DFT results

1. clean a-InGaZnO₄ slab, Ru atom (bonded to 4 O, and to 2 O of the surface) of intact adsorbed RuO4, coverage 0.86 per nm²: r²SCAN+rVV10 (remark: one small patch, and a learned potential made the glass) minimum Ru–O bond length 1.67 angstrom, longest Ru–O bond length 1.79 angstrom, d_min(Ru_ads–O_surf) 2.09 angstrom, longest Ru–O(surf) bond length 2.42 angstrom, z − z(top heavy atom of the adsorbate-free surface) 0.4 angstrom